Computed values

monoclinic Hf3TaTi4Si8 (Pm) by GGA-PBEsol (remark: doubtful: the average over energy may be far from the value at the Fermi level itself, and can even change the other way) => D(E) averaged from about 0.4 eV below to about 0.4 eV above E_F 0.368 states/eV per atom
trigonal Ga5AlN5P (P3m1), at 16 gigapascals by r²SCAN+D3(BJ) => D(E) averaged from about 0.4 eV below to about 0.4 eV above E_F 0.050 states/eV per atom